Calculated properties

amorphous SiO₂ film surface with an areal OH density of 4.1/nm², methoxo(methyl)bis(methylcyclopentadienyl)hafnium adsorbed on a full inhibitor layer of trimethoxy(propyl)silane (bound by Si(nPr)(OMe)3 + H* → SiC5H13O2* + CH4O; 2.8 per nm²), in-plane cell area 1.45 nm², pressure of the gas 10 Pa
functional: transition-state theory on r2SCAN+rVV10
remark: not checked against measurements; one patch of a glass that a learned potential made; the slab has a lower form; with estimated vibrations
log10 of the equilibrium fractional coverage by the intact molecule at 250 °C, ignoring reactions: -9.1